| Formula | Space group | System | Functional | Mean isomer shift against Ir metal [mm/s] |
|---|---|---|---|---|
| Ca$_2$Ir$_5$Ga$_4$ | Fmmm, #69 | 193Ir Mössbauer spectrum | r2SCAN | -0.06 |
| ScTiIr | P-62m, #189 | 193Ir Mössbauer spectrum | r2SCAN | 2.59 |
| IrGa | C2/m, #12 | 193Ir Mössbauer spectrum | r2SCAN | -1.16 |
| Ti$_3$Ir$_4$Al$_8$ | Fm-3m, #225 | 193Ir Mössbauer spectrum | r2SCAN | 1.05 |
| Ba$_3$Ir$_2$Ga | P2$_1$/c, #14 | 193Ir Mössbauer spectrum | r2SCAN | 1.84 |
| La$_2$NiIr$_3$Sn$_4$ | P-4m2, #115 | 193Ir Mössbauer spectrum | r2SCAN | 0.13 |
| MgW2Ir3 | P4/mmm | 193Ir Mössbauer spectrum | r2SCAN | 0.72 |
| DyIrIn | P-62m, #189 | 193Ir Mössbauer spectrum | r2SCAN | 1.09 |
| Sc4MgIr3 | R-3m | 193Ir Mössbauer spectrum | r2SCAN | 1.50 |
| Zr$_3$Ir$_5$ | Cmmm, #65 | 193Ir Mössbauer spectrum | r2SCAN | 0.67 |
| Y$_4$HfIr$_5$ | P4/mmm, #123 | 193Ir Mössbauer spectrum | r2SCAN | 1.33 |
| TiTa$_2$Ir$_9$ | P4/mmm, #123 | 193Ir Mössbauer spectrum | r2SCAN | 0.56 |
| SrIrO$_3$ | P-1, #2 | 193Ir Mössbauer spectrum | r2SCAN | -1.16 |
| Ti$_6$NbIr$_5$ | Cmmm, #65 | 193Ir Mössbauer spectrum | r2SCAN | 1.36 |
| FeCo$_4$Ir$_{15}$ | P4/mmm, #123 | 193Ir Mössbauer spectrum | r2SCAN | 0.41 |